Relaxed structures from a DFT study of S on O's site near the interface of amorphous Al2O3 on monolayer MoS2

They can include metastable forms and reference structures, such as a clean host or a free molecule. Learned potentials proposed many of the starting structures, and made any amorphous part.

A periodic cell (Al120H16Mo32O187S65, charge +2), relaxed in HSE06+D3(BJ):
420
Lattice="12.6898 10.9897 0 -12.6898 10.9897 0 0 0 19.6064" pbc="T T T"
S -7.499 10.125 1.546
S -1.166 15.621 1.544
S 0.421 18.372 1.517
S 3.606 18.356 1.534
S 0.383 1.906 1.631
S -4.341 4.63 1.566
S -1.165 4.635 1.576
S 1.989 4.63 1.596
S 5.169 4.634 1.567
S -5.922 7.376 1.561
S -2.76 7.385 1.571
S 0.42 7.377 1.567
S 3.595 7.367 1.576
S 6.753 7.379 1.576
S -10.67 10.131 1.555
S -4.339 10.123 1.566
S -1.197 10.118 1.589
S 2.02 10.113 1.592
S 5.18 10.12 1.575
S 8.337 10.129 1.572
S 11.476 10.138 1.574
S -9.096 12.889 1.555
S -5.926 12.881 1.552
S -2.758 12.873 1.56
S 0.393 12.88 1.621
S 3.597 12.872 1.563
S 6.76 12.873 1.567
S 9.927 12.878 1.58
S -4.35 15.623 1.554
S 1.997 15.609 1.564
S 5.178 15.614 1.554
S -2.777 18.385 1.55
Mo -2.756 3.726 3.113
Mo 0.409 3.734 3.145
Mo 3.589 3.715 3.112
Mo -4.344 6.46 3.103
Mo -1.17 6.468 3.104
Mo 2.004 6.465 3.115
Mo 5.175 6.454 3.118
Mo -9.084 9.196 3.073
Mo -5.926 9.211 3.099
Mo -2.765 9.211 3.122
Mo 0.402 9.204 3.109
Mo 3.604 9.195 3.116
Mo 6.764 9.211 3.117
Mo 9.921 9.214 3.112
Mo -10.68 11.968 3.091
Mo -7.513 11.959 3.085
Mo -4.348 11.961 3.095
Mo -1.184 11.952 3.115
Mo 2.009 11.965 3.104
Mo 5.174 11.958 3.107
Mo 8.338 11.958 3.111
Mo 11.503 11.952 3.126
Mo -5.93 14.705 3.101
Mo -2.757 14.716 3.09
Mo 0.412 14.724 3.117
Mo 3.591 14.705 3.098
Mo 6.759 14.706 3.104
Mo -4.344 17.448 3.096
Mo 5.176 17.444 3.091
Mo -1.168 17.468 3.059
Mo 2.007 17.458 3.068
Mo 0.4 20.197 3.064
S -4.348 4.632 4.647
S -1.182 4.661 4.649
S -5.936 7.377 4.636
S -2.758 7.376 4.644
S 0.414 7.379 4.648
S -10.693 10.103 4.564
S -7.519 10.127 4.624
S -4.353 10.136 4.648
S 1.999 10.118 4.612
S 11.526 10.11 4.641
S -9.09 12.861 4.624
S -5.935 12.871 4.634
S -2.764 12.889 4.625
S 0.414 12.879 4.644
S 3.591 12.877 4.634
S 6.754 12.878 4.648
S 9.921 12.883 4.646
S -4.339 15.617 4.637
S 2.008 15.644 4.632
S 5.172 15.62 4.637
S -1.177 15.673 4.601
S -2.746 18.361 4.624
S 0.422 18.374 4.596
S 3.587 18.364 4.618
S 0.42 1.877 4.655
S 2.012 4.64 4.665
S 5.179 4.619 4.651
S 3.592 7.369 4.659
S 6.771 7.372 4.65
S -1.175 10.124 4.657
S 5.179 10.13 4.653
S 8.345 10.13 4.657
H -10.623 10.656 6.541
H 2 10.739 6.653
H -4.299 6.942 6.775
H 8.198 7.188 6.839
H -3.607 11.682 7.112
H 9.159 12.996 7.084
O -1.111 14.384 7.091
O -1.29 3.513 7.336
H -9.423 13.309 7.322
O 2.304 2.621 7.362
O -10.353 10.899 7.438
H 3.115 13.296 7.39
O 2.161 13.637 7.447
O -0.936 17.628 7.432
O 2.209 10.956 7.572
O -1 6.58 7.704
O -4.13 6.869 7.722
O -3.299 12.355 7.718
O -4.178 17.957 7.727
O -2.116 20.131 7.712
O -0.3 0.626 7.83
O -2.141 9.151 7.781
O -7.885 13.024 7.797
O 4.672 13.062 7.788
Al -0.705 15.895 7.76
O 0.796 19.896 7.849
O 0.759 8.888 7.912
O -0.432 11.633 7.93
O 9.521 12.632 7.894
Al -1.612 13.001 7.961
O 6.669 15.552 7.985
O 3.904 15.845 8.026
O 1.031 16.319 8.029
Al -2.391 18.491 7.977
O 3.886 4.778 8.127
Al -0.654 4.883 8.12
O 1.103 5.327 8.061
O -6.017 15.575 8.095
Al 1.387 1.296 8.203
Al -1.354 2.045 8.216
Al -2.428 7.521 8.213
Al 0.812 18.143 8.237
Al -0.646 20.866 8.205
Al 0.797 7.123 8.312
Al -0.675 9.861 8.299
Al 1.205 12.347 8.33
O 2.759 18.555 8.265
O 2.747 7.574 8.36
Al -10.104 9.38 8.422
O -8.058 9.905 8.4
O 4.528 9.905 8.449
Al -7.399 14.592 8.435
Al 5.271 14.619 8.365
Al 2.284 15.154 8.369
Al 2.234 4.044 8.466
Al 2.505 9.384 8.504
Al -5.53 6.063 8.605
O 5.631 7.144 8.616
O -7.016 7.151 8.568
Al -7.406 11.606 8.695
Al 5.144 11.621 8.664
Al -5.547 17.091 8.664
Al 4.024 17.449 8.745
Al 3.977 6.401 8.785
O 6.82 12.06 9.084
O 0.496 2.72 9.169
O -5.744 12.076 9.178
Al -7.094 8.749 9.344
Al 5.5 8.738 9.386
Al 8.544 12.362 9.371
Al -3.988 12.54 9.434
O 0.35 13.746 9.392
S -2.311 16.05 9.47
O -2.244 13.412 9.573
O -10.314 12.074 9.656
O -2.399 17.827 9.705
O 2.2 12.129 9.767
O -1.095 4.819 9.854
O -2.563 7.154 9.909
O 0.282 18.292 9.949
O -1.78 1.902 9.974
O 0.28 7.256 10.021
O -0.638 20.851 9.994
O -0.592 9.833 10.105
O 9.366 11.003 10.144
O 2.668 14.869 10.058
O 2.611 3.729 10.156
O -5.73 9.352 10.201
O -10.446 9.63 10.189
O -7.423 14.357 10.224
O 5.279 14.452 10.171
O -5.089 6.157 10.322
O 6.875 9.327 10.261
O 2.172 9.665 10.276
O -3.245 11.115 10.309
O 4.811 11.646 10.446
O -5.08 17.213 10.394
O 3.742 6.111 10.539
O -7.773 11.517 10.496
O 3.745 17.189 10.502
Al 1.595 2.344 10.63
O 8.016 13.526 10.614
Al 1.709 13.572 10.647
Al -0.936 3.288 10.701
O -4.687 13.577 10.721
Al -1.128 6.379 10.776
Al 11.247 11.245 10.797
Al 6.185 12.947 10.807
Al -0.948 13.766 10.761
Al 0.685 19.86 10.821
O 4.65 8.54 10.919
O -7.974 8.577 10.857
Al 0.66 8.745 10.945
Al -9.508 11.147 10.929
Al 3.132 11.169 10.945
Al -6.436 12.9 10.875
Al -1.629 10.868 11.035
Al -1.044 17.74 11.038
Al 3.984 4.389 11.117
Al -4.449 10.102 11.1
Al 8.252 10.066 11.069
Al 4.034 15.482 11.088
Al -3.754 7.093 11.303
O 0.195 0.841 11.373
O -0.505 12.141 11.456
Al -3.878 18.076 11.517
Al 3.468 18.594 11.607
Al 3.46 7.482 11.656
O 9.236 8.755 11.745
Al -7.036 9.943 11.748
O 0.473 3.187 11.828
Al -5.857 5.587 11.8
O -3.511 8.786 11.797
Al 5.656 9.881 11.793
Al -5.885 16.514 11.821
O 0.514 14.201 11.857
O -2.168 3.567 12.011
O -5.606 11.127 12.021
O 7.075 11.073 12.023
Al 8.826 14.083 12.048
O -2.105 14.48 12.02
O -10.068 12.627 12.128
O 2.516 12.63 12.121
Al -3.827 14.078 12.129
O -2.453 17.253 12.13
O 1.782 18.961 12.098
O -2.413 6.287 12.159
O 1.805 7.87 12.152
O -0.095 16.662 12.197
O -0.673 19.233 12.165
O 5.298 4.892 12.325
O -0.11 5.653 12.252
O -0.596 8.355 12.338
O 5.296 15.972 12.324
O -8.768 10.32 12.395
O 3.95 10.394 12.394
O 10.642 10.761 12.46
O 2.866 4.32 12.639
O -6.797 13.214 12.644
O 5.894 13.234 12.579
O 2.903 15.268 12.575
O -4.935 6.754 12.746
O -2.107 10.584 12.711
O -4.978 15.267 12.729
O 7.683 15.262 12.658
O 7.67 6.726 12.833
Al 0.761 1.497 12.889
Al 0.652 12.547 12.879
Al 0.994 4.377 13.096
Al -1.754 4.936 13.109
Al -2.174 8.854 13.084
Al 1.032 15.379 13.107
Al -1.724 15.889 13.059
Al 0.601 18.084 13.13
Al -2.06 20.064 13.076
Al 0.504 7.1 13.159
O 6.203 8.937 13.21
O -6.465 8.997 13.177
O -3.824 12.725 13.224
O 8.836 12.746 13.161
O 4.028 7.058 13.327
O 4.03 18.127 13.266
Al -5.583 12.184 13.633
Al 7.094 12.181 13.584
Al -9.502 13.649 13.616
Al 3.177 13.641 13.612
O -11.274 10.98 13.75
O 1.331 10.977 13.664
Al 10.321 11.985 13.664
Al -6.631 14.724 13.723
Al 6.092 14.743 13.681
Al -9.541 10.793 13.842
Al 3.092 10.764 13.824
Al -2.377 11.923 13.783
Al 3.505 16.525 13.918
O -0.699 1.499 14.036
Al 3.395 5.519 14.017
O 1.668 16.835 14.018
O 1.456 2.805 14.121
Al -4.596 5.694 14.123
O 1.572 5.817 14.135
O -0.718 12.504 14.11
O 1.456 13.814 14.135
Al 4.898 8.322 14.189
Al -7.764 8.38 14.15
Al -4.615 16.602 14.154
O -0.522 4.31 14.299
O -3.077 4.765 14.296
O -0.485 15.334 14.287
O -3.037 15.746 14.286
O 9.453 8.551 14.431
O 4.317 3.818 14.497
O -3.235 8.484 14.51
O 4.335 14.799 14.456
O -8.956 12.238 14.642
O 3.683 12.213 14.624
O -0.492 18.089 14.585
O -0.547 7.126 14.666
Al 7.447 9.09 14.742
O -0.979 20.649 14.719
Al -5.19 9.094 14.777
O -5.71 10.85 14.812
O 6.948 10.85 14.777
O -5.797 13.544 14.834
O 6.883 13.537 14.786
O -6.171 16.156 14.841
O 6.542 16.177 14.788
O 3.639 9.443 14.878
O -9.032 9.463 14.896
O -1.005 9.723 15.039
Al -12.45 10.885 15.032
Al 0.275 10.882 15.084
O 9.782 11.353 15.164
O -2.93 11.382 15.299
Al -0.122 2.78 15.36
Al -0.107 13.769 15.392
O -6.657 8.205 15.485
O 6.011 8.197 15.517
Al 0.033 5.602 15.673
Al 0.012 16.586 15.675
O 3.685 16.827 15.719
O -4.267 17.476 15.736
O 3.649 5.815 15.803
O -4.271 6.48 15.767
Al -2.642 7.096 15.847
Al -2.648 18.095 15.763
Al -0.137 19.29 15.912
Al -2.808 4.298 16.013
Al -0.156 8.325 16.02
Al 10.008 9.753 15.985
Al -2.791 15.293 16.022
O 1.189 9.553 16.106
Al -2.625 9.773 16.112
O 1.122 20.549 16.093
O 0.462 1.219 16.211
O -1.912 2.766 16.181
O 0.537 12.227 16.23
O -1.889 13.778 16.248
Al 4.39 15.28 16.239
Al 4.404 4.277 16.273
O -1.713 5.631 16.378
O -4.424 9.559 16.439
O 8.243 9.553 16.385
Al -8.617 12.362 16.393
Al 4.079 12.362 16.364
O -1.712 16.657 16.352
O 0.652 4.058 16.463
Al -9.839 9.48 16.459
Al 2.896 9.47 16.479
O 0.649 15.064 16.473
Al -5.631 5.426 16.592
O 0.955 6.939 16.645
Al 7.06 10.949 16.617
Al 9.844 12.328 16.634
Al -5.681 13.671 16.6
Al 7.013 13.671 16.553
Al -5.627 16.418 16.623
O 0.97 17.916 16.577
Al -5.613 10.95 16.656
Al -2.846 12.359 16.746
O -1.776 19.31 16.679
O 3.341 2.941 16.802
O -4.374 4.051 16.763
O -1.803 8.283 16.825
O 5.731 12.237 16.835
O 3.335 13.927 16.753
O -4.358 15.06 16.77
O -6.963 12.232 16.866
O 5.885 14.994 17.015
Al 2.666 17.55 17.015
Al 2.637 6.558 17.097
O 8.158 12.354 17.1
O -6.796 15 17.072
Al -7.134 8.018 17.167
Al 5.568 8.018 17.206
O -9.719 11.133 17.159
O 3.024 11.128 17.175
O -4.544 12.378 17.185
O -9.069 8.096 17.257
O 3.643 8.087 17.296
O 10.578 10.92 17.407
Al 1.957 3.76 17.589
O -6.429 6.57 17.648
O -2.132 10.964 17.564
Al -11.359 11.734 17.642
Al 1.977 14.747 17.57
O 6.307 6.586 17.687
O -6.73 9.712 17.693
O 5.971 9.725 17.697
Al 1.39 11.735 17.664
H 11.339 10.773 18
H -1.332 10.829 18.103
O 2.718 16.198 18.074
O 2.651 5.21 18.162
H -7.196 10.127 18.422
H 5.507 10.155 18.419
O 1.504 2.306 18.529
O 1.551 13.308 18.54
O -12.387 10.74 18.587
O 0.358 10.745 18.606
H 0.979 2.319 19.349
H 0.642 10.139 19.286
H 0.589 21.12 19.262
H 1.025 13.322 19.358

A periodic cell (Al120H16Mo32O187S65, charge +1, net moment 1 μB), relaxed in HSE06+D3(BJ):
420
Lattice="12.6898 10.9897 0 -12.6898 10.9897 0 0 0 19.6064" pbc="T T T"
S -2.802 18.308 1.549
S 0.393 18.297 1.529
S 3.573 18.283 1.546
S 0.361 1.831 1.623
S -4.373 4.557 1.562
S -1.193 4.561 1.567
S 1.962 4.556 1.591
S 5.14 4.559 1.564
S -5.956 7.301 1.563
S -2.791 7.312 1.564
S 0.391 7.305 1.559
S 3.566 7.296 1.569
S 6.724 7.305 1.569
S -7.533 10.05 1.553
S -4.371 10.048 1.561
S -1.224 10.05 1.583
S 1.992 10.042 1.591
S 5.15 10.048 1.572
S -10.697 10.051 1.566
S 8.31 10.054 1.566
S 11.455 10.059 1.571
S -9.124 12.81 1.558
S -5.959 12.804 1.554
S -2.786 12.799 1.564
S 0.366 12.811 1.622
S 3.567 12.8 1.567
S 6.729 12.801 1.565
S 9.899 12.803 1.573
S -4.378 15.548 1.553
S -1.194 15.547 1.551
S 1.967 15.538 1.575
S 5.146 15.541 1.559
Mo 3.56 3.641 3.11
Mo -2.785 3.653 3.105
Mo 0.38 3.66 3.139
Mo -4.373 6.386 3.099
Mo -1.199 6.395 3.095
Mo 1.975 6.392 3.108
Mo 5.145 6.381 3.111
Mo -9.114 9.121 3.086
Mo -5.954 9.136 3.1
Mo -2.794 9.139 3.116
Mo 0.372 9.131 3.103
Mo 3.575 9.121 3.112
Mo 6.735 9.136 3.111
Mo 9.894 9.14 3.108
Mo -10.71 11.893 3.095
Mo -7.543 11.884 3.091
Mo -4.379 11.883 3.094
Mo -1.211 11.878 3.118
Mo 1.979 11.892 3.106
Mo 5.146 11.884 3.106
Mo 8.31 11.884 3.104
Mo 11.477 11.878 3.119
Mo -5.96 14.632 3.099
Mo -2.787 14.644 3.093
Mo 0.381 14.649 3.126
Mo 3.561 14.631 3.105
Mo 6.73 14.632 3.103
Mo -4.374 17.376 3.093
Mo -1.199 17.393 3.067
Mo 1.976 17.384 3.082
Mo 5.146 17.37 3.098
Mo 0.371 20.122 3.074
S 5.148 4.548 4.647
S -4.374 4.558 4.643
S -1.212 4.589 4.64
S -5.96 7.303 4.638
S -2.785 7.303 4.637
S 0.384 7.305 4.641
S 6.738 7.299 4.644
S -10.724 10.032 4.579
S 1.967 10.041 4.61
S 11.493 10.041 4.64
S -7.544 10.052 4.631
S -4.38 10.058 4.647
S 5.151 10.054 4.649
S -9.122 12.79 4.627
S -5.962 12.798 4.635
S -2.798 12.813 4.625
S 3.564 12.799 4.637
S 6.729 12.802 4.645
S 9.894 12.809 4.637
S -4.371 15.547 4.636
S 5.146 15.544 4.642
S -1.211 15.595 4.612
S 1.979 15.567 4.642
S -2.78 18.291 4.623
S 0.387 18.299 4.61
S 3.559 18.288 4.63
S 0.389 1.807 4.652
S 1.981 4.569 4.659
S 3.563 7.295 4.653
S -1.204 10.048 4.653
S 8.316 10.055 4.652
S 0.386 12.804 4.65
H -10.664 10.646 6.574
H 2.009 10.692 6.646
H -4.299 6.962 6.786
H -4.329 18.034 6.823
H -3.725 12.708 6.965
H 9.092 12.898 7.056
O -1.079 14.36 7.154
O -1.267 3.494 7.328
H -9.437 13.308 7.332
O 2.288 2.624 7.372
H 3.174 13.298 7.397
O 2.213 13.628 7.44
O -10.371 10.899 7.458
O 2.269 10.927 7.546
O -0.971 17.623 7.56
O -0.995 6.556 7.707
O -4.125 6.876 7.73
O -2.093 9.122 7.708
O -2.103 20.134 7.702
O -0.303 0.63 7.83
O -3.266 12.615 7.799
O -7.92 13.027 7.787
O 4.708 13.047 7.802
Al -0.68 15.884 7.819
O -4.126 17.901 7.757
O 0.787 8.876 7.893
O -0.349 11.609 7.856
O 9.492 12.604 7.875
O 0.798 19.885 7.861
O -6.016 15.563 8.036
O 6.68 15.553 8.012
O 3.922 15.831 8.05
O 1.063 16.319 8.016
O 3.896 4.783 8.118
Al -0.641 4.864 8.126
O 1.114 5.325 8.072
Al -1.486 12.986 8.096
Al 1.374 1.304 8.23
Al -1.402 2.017 8.175
Al -2.412 7.523 8.211
Al -2.396 18.529 8.18
Al -0.643 20.862 8.216
Al 0.801 7.12 8.317
Al -0.651 9.854 8.258
Al 1.282 12.314 8.309
Al 0.799 18.133 8.271
O 2.763 18.552 8.299
O 2.763 7.567 8.359
O -8.092 9.895 8.418
O 4.566 9.895 8.444
Al -7.394 14.59 8.418
Al 5.292 14.605 8.396
Al 2.297 15.138 8.388
Al 2.252 4.05 8.474
Al -10.119 9.374 8.451
Al 2.527 9.368 8.503
Al -5.521 6.07 8.621
O -7.018 7.148 8.588
O 5.65 7.137 8.606
Al -5.529 17.068 8.639
Al -7.468 11.602 8.695
Al 5.175 11.606 8.685
Al 3.997 6.404 8.785
Al 4.022 17.437 8.767
O -5.802 12.057 9.139
O 6.847 12.057 9.108
O 0.515 2.736 9.211
Al -7.128 8.739 9.371
Al 5.534 8.728 9.385
Al -4.055 12.377 9.419
Al 8.571 12.358 9.397
O 0.403 13.699 9.37
S -2.006 15.795 9.633
O -10.305 12.078 9.669
O 2.301 12.125 9.741
O -2.003 12.827 9.826
O -1.797 1.895 9.93
O -1.086 4.796 9.854
O -2.55 7.181 9.911
O -2.513 18.219 9.936
O 0.262 7.285 10.016
O 0.292 18.283 9.98
O -0.618 20.87 10.006
O -0.614 9.906 10.055
O 2.688 14.855 10.078
O 2.66 3.738 10.157
O -10.471 9.641 10.216
O -3.36 10.912 10.163
O 9.38 10.995 10.175
O -7.389 14.364 10.207
O 5.29 14.409 10.194
O -5.061 6.166 10.328
O -5.786 9.322 10.275
O 6.896 9.333 10.269
O 2.169 9.671 10.266
O -5.062 17.188 10.348
O 3.751 6.129 10.537
O -7.788 11.522 10.5
O 4.858 11.579 10.48
O 3.754 17.173 10.523
Al 1.642 2.369 10.647
O 8.042 13.529 10.631
Al -0.88 3.24 10.673
O -4.627 13.509 10.676
Al 1.75 13.53 10.651
Al -1.129 6.36 10.758
Al -1.64 11.131 10.821
Al 11.247 11.25 10.804
Al 6.223 12.915 10.844
Al -0.839 13.754 10.834
O -8.026 8.578 10.874
O 4.654 8.557 10.903
Al 0.61 8.801 10.928
Al -9.515 11.135 10.945
Al -6.431 12.891 10.861
Al 0.665 19.841 10.851
Al 3.154 11.144 10.953
Al -1.086 17.685 11.005
Al 4.027 4.414 11.115
Al 8.256 10.072 11.105
Al 4.059 15.472 11.107
Al -4.459 10.033 11.154
Al -3.716 7.096 11.328
O 0.171 0.903 11.38
Al -3.77 18.1 11.392
O -0.254 12.107 11.483
Al 3.452 7.512 11.644
Al 3.454 18.566 11.634
Al -7.038 9.937 11.748
O 0.521 3.218 11.832
Al -5.814 5.584 11.801
Al 5.657 9.917 11.765
Al -5.837 16.557 11.798
O -3.497 8.767 11.873
O 9.196 8.799 11.862
O 0.592 14.244 11.858
O -2.107 3.494 12.02
O -5.61 11.132 12.024
O 7.074 11.128 12.006
O -2.413 6.187 12.105
O 1.794 7.896 12.133
O -10.052 12.637 12.136
O 2.587 12.646 12.129
Al -3.812 14.066 12.097
Al 8.868 14.077 12.057
O -2.057 14.375 12.098
O 1.781 18.953 12.13
O -0.089 5.667 12.244
O -0.083 16.666 12.234
O -2.446 17.213 12.187
O -0.677 19.235 12.19
O 5.34 4.926 12.305
O -0.602 8.395 12.332
O 5.345 15.964 12.315
O -8.754 10.336 12.415
O 3.949 10.372 12.413
O -2.136 10.748 12.539
O 10.684 10.777 12.482
O 2.897 4.347 12.637
O -6.784 13.24 12.623
O 5.898 13.249 12.608
O 2.933 15.313 12.609
O -4.945 15.275 12.677
O 7.729 15.261 12.67
O -4.908 6.751 12.755
O 7.737 6.754 12.772
Al 0.778 1.523 12.897
Al 0.741 12.553 12.909
Al 1.027 4.403 13.091
Al -1.717 4.896 13.088
Al 0.492 7.129 13.13
Al -2.111 9.048 13.081
Al 1.057 15.406 13.12
Al -1.704 15.859 13.076
Al 0.562 18.101 13.141
Al -2.078 20.07 13.068
O -6.455 8.996 13.177
O 6.223 8.981 13.191
O 8.854 12.746 13.179
O -3.854 12.757 13.235
O 4.034 7.092 13.318
O 4.038 18.12 13.297
Al -5.587 12.202 13.626
Al 7.111 12.203 13.599
Al -9.469 13.67 13.615
Al 3.227 13.666 13.62
O 1.396 11.005 13.709
Al -2.354 12.002 13.723
Al 10.352 12.001 13.678
Al -6.591 14.759 13.693
Al 6.122 14.766 13.687
O -11.255 10.999 13.758
Al -9.522 10.81 13.861
Al 3.139 10.792 13.852
Al 3.412 5.553 14.009
Al 3.485 16.546 13.971
O -0.667 1.516 14.06
O 1.493 2.826 14.127
Al -4.547 5.684 14.113
O 1.585 5.847 14.131
O -0.673 12.51 14.115
O 1.505 13.83 14.148
Al -4.552 16.641 14.101
O 1.654 16.853 14.077
Al -7.751 8.388 14.157
Al 4.923 8.358 14.165
O -0.484 4.316 14.296
O -3.028 4.75 14.297
O -0.458 15.328 14.306
O -3.021 15.711 14.294
O 4.351 3.848 14.481
O -3.212 8.586 14.497
O 9.489 8.583 14.47
O 4.371 14.831 14.474
O 3.738 12.243 14.643
O -0.504 18.109 14.624
O -0.565 7.12 14.652
Al 7.486 9.107 14.739
O -8.931 12.26 14.653
Al -5.177 9.114 14.763
O -5.719 10.868 14.807
O 6.975 10.869 14.782
O -5.807 13.564 14.825
O 6.909 13.561 14.802
O -6.11 16.186 14.801
O 6.588 16.194 14.799
O -0.946 20.672 14.774
O -9.009 9.478 14.912
O 3.663 9.462 14.899
O -0.973 9.72 14.883
Al -12.422 10.91 15.05
Al 0.27 10.923 15.065
O -2.887 11.394 15.234
O 9.815 11.372 15.182
Al -0.081 2.798 15.368
Al -0.081 13.789 15.401
O -6.637 8.215 15.485
O 6.038 8.215 15.493
Al 0.074 5.614 15.653
O -4.196 6.505 15.73
Al 0.054 16.603 15.68
O -4.208 17.492 15.707
O 3.668 5.829 15.801
Al -2.552 7.103 15.773
O 3.695 16.828 15.771
Al -2.58 18.106 15.751
Al -0.114 19.322 15.941
Al -2.759 4.315 16.022
Al -0.127 8.345 15.968
Al -2.636 9.772 16.036
Al 10.038 9.763 16
Al -2.766 15.305 16.025
O 1.173 9.595 16.123
O 1.157 20.578 16.132
O 0.506 1.245 16.226
O -1.87 2.782 16.203
Al 4.443 4.296 16.245
O 0.542 12.245 16.242
O -1.862 13.786 16.243
Al 4.445 15.29 16.246
O -1.66 5.643 16.383
O -4.419 9.591 16.431
O 8.264 9.579 16.399
Al -8.586 12.39 16.402
Al 4.107 12.384 16.388
O -1.676 16.655 16.363
O 0.694 4.08 16.461
Al -9.804 9.498 16.48
Al 2.893 9.49 16.482
O 0.688 15.08 16.484
Al -5.572 5.459 16.587
O 0.989 6.972 16.603
Al -5.599 10.976 16.644
Al 7.09 10.972 16.621
Al 9.878 12.345 16.648
Al -5.649 13.701 16.586
Al 7.053 13.699 16.565
Al -5.58 16.45 16.584
O 0.995 17.946 16.597
Al -2.816 12.358 16.694
O -1.751 19.321 16.715
O 3.378 2.976 16.808
O -4.327 4.081 16.77
O -1.76 8.322 16.763
O 3.38 13.959 16.789
O -4.332 15.079 16.775
O -6.935 12.262 16.883
O 5.761 12.262 16.855
O -6.762 15.036 17.048
O 5.935 15.027 17.034
Al 2.658 6.581 17.091
O -4.509 12.395 17.146
O 8.19 12.38 17.11
Al 2.678 17.568 17.062
Al -7.097 8.038 17.17
Al 5.592 8.039 17.181
O 3.035 11.148 17.181
O -9.678 11.156 17.178
O -9.036 8.111 17.282
O 3.658 8.109 17.293
O 10.6 10.94 17.434
O -2.094 10.957 17.489
Al 1.991 3.791 17.595
O -6.359 6.604 17.649
Al 2.006 14.774 17.594
O 6.346 6.612 17.654
O -6.714 9.738 17.69
O 5.985 9.743 17.686
Al 1.396 11.749 17.668
Al -11.322 11.755 17.655
H 11.366 10.798 18.02
H -1.319 10.815 18.059
O 2.694 16.235 18.144
O 2.646 5.254 18.18
H -7.202 10.16 18.4
H 5.496 10.175 18.39
O 1.542 2.334 18.538
O 1.57 13.322 18.549
O -12.353 10.787 18.626
O 0.367 10.779 18.635
H 0.625 21.104 19.238
H 1.006 2.345 19.349
H 0.655 10.115 19.257
H 1.033 13.334 19.358
